With HSE, we obtain for carbon at an interstitial site (C_i) in monoclinic hafnium oxide (#14) (in the energetically most favorable arrangement on its migration route) (remark: a rival form or path lies close; not checked against measurements) a charge-state +4 relaxation volume, Fermi level pinned to the valence band edge of 15.2 Å³ and an Ω_rel for q = +4 with E_F at the conduction-band minimum of 15.5 Å³.
Calculations on Na on Al's site in α-Al2O3 (R-3c) (in its lowest form at each charge) with HSEsol (remark: not checked against measurements) yield a charge-state -2 relaxation volume, Fermi level pinned to the valence band edge of 9.4 Å³, an Ω_rel for q = -2 with E_F at the conduction-band minimum of -6.5 Å³, a rate of change of the formation energy with equibiaxial tensile strain in (001), charge -2, Fermi level at the top of the valence band of -438 meV/% and a formation energy change per unit tensile strain under [100] uniaxial stress, q = -2, E_F at the valence band maximum of -154 meV/%.
Calculations on Ge on Si's site next to a vacancy of Si in diamond cubic Si (Fd-3m) (in its lowest form at each charge) with DD-r²SCAN yield a charge-state +1 relaxation volume, Fermi level pinned to the valence band edge of -6.3 Å³, an Ω_rel for q = +1 with E_F at the conduction-band minimum of -9.0 Å³, a minimum dE_f/dε over defect orientations for biaxial tensile strain in the (001) plane, q = +1, E_F at the VBM of 24 meV/%, a max. slope of formation energy vs. (001) biaxial tensile strain across orientational variants of the defect, q = +1, E_F = VBM of 61 meV/%, a dE_f/dε for uniaxial stress ∥ [110] (ε > 0 in tension, q = +1, E_F = E_VBM, min. over orientations) of -22 meV/% and a max ∂E_form/∂ε for [110] uniaxial stress, tension positive, maximum taken over orientations, charge state q = +1, ε_F = VBM of 63 meV/%.
Calculations on the carbon-hydrogen pair (C_Si–H_i) in β-silicon nitride (ground-state structure at each charge state q) with r²SCAN (remark: not checked against measurements) yield a charge-state -1 relaxation volume, Fermi level pinned to the valence band edge of -2.9 Å³, an Ω_rel for q = -1 with E_F at the conduction-band minimum of -5.2 Å³, a rate of change of the formation energy with equibiaxial tensile strain in (001), charge -1, Fermi level at the top of the valence band of -66 meV/%, a dE_f/dε for uniaxial stress ∥ [100] (ε > 0 in tension, q = -1, E_F = E_VBM, min. over orientations) of -80 meV/% and a max ∂E_form/∂ε for [100] uniaxial stress, tension positive, maximum taken over orientations, charge state q = -1, ε_F = VBM of 40 meV/%.
With r²SCAN, we obtain for Mg on Ga's site next to interstitial F in wurtzite GaN (P63mc) (in its lowest form at each charge) (remark: not checked against measurements) a charge-state -1 relaxation volume, Fermi level pinned to the valence band edge of 12.1 Å³, an Ω_rel for q = -1 with E_F at the conduction-band minimum of 6.4 Å³, a rate of change of the formation energy with equibiaxial tensile strain in (001), charge -1, Fermi level at the top of the valence band of -174 meV/%, a dE_f/dε for uniaxial stress ∥ [100] (ε > 0 in tension, q = -1, E_F = E_VBM, min. over orientations) of -72 meV/% and a max ∂E_form/∂ε for [100] uniaxial stress, tension positive, maximum taken over orientations, charge state q = -1, ε_F = VBM of -52 meV/%.
Calculations on calcium at an interstitial site (Ca_i) in 4H-silicon carbide (in the energetically most favorable arrangement on its migration route) with HSE (remark: a rival form or path lies close; not checked against measurements) yield a charge-state +2 relaxation volume, Fermi level pinned to the valence band edge of 19.1 Å³ and an Ω_rel for q = +2 with E_F at the conduction-band minimum of 19.8 Å³.
Calculations on Mg on Si's site in MoSi2 (I4/mmm) with r²SCAN yield a ΔV_rel, 225-site supercell of 5.2 Å³, a shortest defect–Si distance of 2.59 Å and a Bader charge of the Mg defect atom of 1.58 e.
With r²SCAN, we obtain for substitutional fluorine (FCu) in copper (Cu) (#225) (remark: another form has nearly the same energy) a ΔV_rel, 216-site supercell of 1.3 Å³, a shortest defect–Cu distance of 2.31 Å, a displacement of the F defect atom from its site center of 0.39 Å and a Bader charge of the F defect atom of -0.75 e.
Calculations on In on Sc's site in Al3Sc (Pm-3m) with r²SCAN yield a ΔV_rel, 216-site supercell of 9.0 Å³, a shortest defect–Al distance of 2.91 Å and a Bader charge of the In defect atom of -0.38 e.
Calculations on Re on Ga's site in InGaZnO4 (P2/m) (with its cations ordered, in its lowest form at each charge) with HSE (remark: not checked against measurements) yield a charge-state +4 relaxation volume, Fermi level pinned to the valence band edge of 24.0 Å³, an Ω_rel for q = +4 with E_F at the conduction-band minimum of 38.7 Å³, a rate of change of the formation energy with equibiaxial tensile strain in (001), charge +4, Fermi level at the top of the valence band of 78 meV/% and a formation energy change per unit tensile strain under [100] uniaxial stress, q = +4, E_F at the valence band maximum of -19 meV/%.
Calculations on interstitial aluminum (Al_i) in Hf-Al compound HfAl (#63) with r²SCAN (remark: another form has nearly the same energy) yield a ΔV_rel, 192-site supercell of 20.6 Å³ and a shortest defect–Al distance of 2.38 Å.
Calculations on the nitrogen-hydrogen pair (N_P–H_i) in gallium phosphide (GaP) (ground-state structure at each charge state q) with r²SCAN (remark: not checked against measurements) yield a charge-state +1 relaxation volume, Fermi level pinned to the valence band edge of -4.6 Å³, an Ω_rel for q = +1 with E_F at the conduction-band minimum of -7.6 Å³, a rate of change of the formation energy with equibiaxial tensile strain in (001), charge +1, Fermi level at the top of the valence band of 29 meV/%, a dE_f/dε for uniaxial stress ∥ [110] (ε > 0 in tension, q = +1, E_F = E_VBM, min. over orientations) of -22 meV/% and a max ∂E_form/∂ε for [110] uniaxial stress, tension positive, maximum taken over orientations, charge state q = +1, ε_F = VBM of 50 meV/%.
With DD-r²SCAN, we obtain for substitutional antimony (SbGe) in germanium (Ge) (ground-state structure at each charge state q) a charge-state +1 relaxation volume, Fermi level pinned to the valence band edge of 12.9 Å³, an Ω_rel for q = +1 with E_F at the conduction-band minimum of 20.6 Å³, a rate of change of the formation energy with equibiaxial tensile strain in (001), charge +1, Fermi level at the top of the valence band of -77 meV/% and a formation energy change per unit tensile strain under [110] uniaxial stress, q = +1, E_F at the valence band maximum of -38 meV/%.
Calculations on manganese at an interstitial site (Mn_i) in zinc blende SiGe (ordered alloy, lowest-energy configuration for each charge state) with r²SCAN (remark: the spin is unsure; not checked against measurements) yield a relaxation volume ΔV_rel of the 0 charge state of 5.0 Å³, a dE_f/dε for biaxial strain in the (001) plane, tension positive, q = 0 of -34 meV/%, a dE_f/dε for uniaxial stress ∥ [110] (ε > 0 in tension, q = 0, min. over orientations) of -25 meV/% and a highest slope of formation energy vs. tensile strain among defect orientations, uniaxial stress along [110], charge 0 of -8 meV/%.
Calculations on the tin-vacancy pair (SnGa–VGa) in β-gallium oxide (ground-state structure at each charge state q) with DD-r²SCAN (remark: not checked against measurements) yield a relaxation volume ΔV_rel of the 0 charge state of 2.5 Å³.
With HSE, we obtain for Cl on O's site next to a vacancy of O in monoclinic ZrO2 (P21/c) (in its lowest form at each charge) (remark: not checked against measurements) a charge-state +2 relaxation volume, Fermi level pinned to the valence band edge of 4.0 Å³ and an Ω_rel for q = +2 with E_F at the conduction-band minimum of 2.9 Å³.
Calculations on the arsenic-hydrogen pair (As_Si–H_i) in α-quartz silica (ground-state structure at each charge state q) with DD-r²SCAN (remark: not checked against measurements) yield a relaxation volume ΔV_rel of the 0 charge state of 26.1 Å³, a dE_f/dε for biaxial strain in the (001) plane, tension positive, q = 0 of -123 meV/%, a dE_f/dε for uniaxial stress ∥ [100] (ε > 0 in tension, q = 0, min. over orientations) of -71 meV/% and a highest slope of formation energy vs. tensile strain among defect orientations, uniaxial stress along [100], charge 0 of -21 meV/%.
Calculations on Ni on Ta's site in Ta (Im-3m) with RPBE (remark: the same calculation in PBEsol missed its lab check) yield a defect relaxation volume of -7.0 Å³, a slope of the defect formation energy versus biaxial strain in the (110) plane (tensile positive) of 81 meV/% and a formation energy change per unit tensile strain under [100] uniaxial stress of 20 meV/%.
Calculations on Ti on Ga's site in zinc-blende GaAs (F-43m) (in its lowest form at each charge) with r²SCAN yield a charge-state -1 relaxation volume, Fermi level pinned to the valence band edge of 7.1 Å³, an Ω_rel for q = -1 with E_F at the conduction-band minimum of -10.6 Å³, a rate of change of the formation energy with equibiaxial tensile strain in (001), charge -1, Fermi level at the top of the valence band of -37 meV/% and a formation energy change per unit tensile strain under [110] uniaxial stress, q = -1, E_F at the valence band maximum of -18 meV/%.
With GGA-PBEsol, we obtain for Au on Ti's site next to a vacancy of Ti in C54 TiSi2 (Fddd) (in the lowest form on its migration path) (remark: a rival form or path lies close; not checked against measurements) a defect relaxation volume of -0.9 Å³.
Calculations on the sulfur-vacancy pair (SN–VN) in aluminum nitride (AlN) (in the energetically most favorable arrangement on its migration route) with GGA-PBEsol (remark: the pair may not be bound; a rival form or path lies close; not checked against measurements) yield a charge-state +2 relaxation volume, Fermi level pinned to the valence band edge of 11.6 Å³ and an Ω_rel for q = +2 with E_F at the conduction-band minimum of 24.8 Å³.
With DD-r²SCAN, we obtain for Si on In's site next to a vacancy of Ga in CuAu-I ordered InGaAs2 (P-4m2) (an ordered alloy, in its lowest form at each charge) (remark: not checked against measurements) a charge-state -2 relaxation volume, Fermi level pinned to the valence band edge of -28.2 Å³, an Ω_rel for q = -2 with E_F at the conduction-band minimum of -60.1 Å³, a rate of change of the formation energy with equibiaxial tensile strain in (001), charge -2, Fermi level at the top of the valence band of 153 meV/%, a min. dE_f/dε over orientations (uniaxial stress ∥ [100], tetragonal cell, tensile ε > 0, q = -2, E_F = E_VBM) of 74 meV/% and a max. dE_f/dε over orientations (uniaxial stress ∥ [100], tetragonal cell, tensile ε > 0, q = -2, E_F = E_VBM) of 76 meV/%.
Calculations on a lanthanum atom occupying a zirconium lattice site (LaZr) in zircon-type ZrSiO4 (ground-state structure at each charge state q) with r²SCAN (remark: not checked against measurements) yield a charge-state -1 relaxation volume, Fermi level pinned to the valence band edge of 17.7 Å³, an Ω_rel for q = -1 with E_F at the conduction-band minimum of 13.2 Å³, a rate of change of the formation energy with equibiaxial tensile strain in (001), charge -1, Fermi level at the top of the valence band of -316 meV/% and a formation energy change per unit tensile strain under [100] uniaxial stress, q = -1, E_F at the valence band maximum of -151 meV/%.